Computed values

According to ωB97X-D3(BJ), gaseous AlH2(AsH3)⁺ (singlet, cation of: (arsine)dihydridoaluminium) has a Hirshfeld charge of the aluminum atom of 0.67 e, a partial charge (Hirshfeld) per terminal H on the central Al of -0.10 e and a Hirshfeld charge on the arsine ligand of 0.53 e.